First-principles data

the reaction MoH2Cp2* → MoHCp2* + H* on Mo(110) precovered with 11.4 NH per nm² (A = 1.75 nm²) was studied in rev-vdW-DF2, where its Mo-H bond length in the transition state (breaking bond) equals 2.48 Å, its abs(ν_imag) at the TS, rigid slab equals 160 cm-1, its Q_ads^TS (Bader, net) equals -0.88 e and its zero-point energy contribution to the forward activation barrier equals -0.15 eV.
the reaction MoH2Cp2* → MoHCp2* + H* on Si-terminated tetragonal MoSi2(112) precovered with 15.7 Si per nm² (1.65 nm² cell) was studied in rev-vdW-DF2 (remark: the barrier may be far too high, as the path may not begin at the reactant's lowest pose; the search may have missed a lower arrangement of the layer; the layer is metastable), where its Mo-H bond length in the transition state (breaking bond) equals 2.02 Å, its abs(ν_imag) at the TS, rigid slab equals 187 cm-1, its Q_ads^TS (Bader, net) equals -0.19 e and its zero-point energy contribution to the forward activation barrier equals -0.10 eV.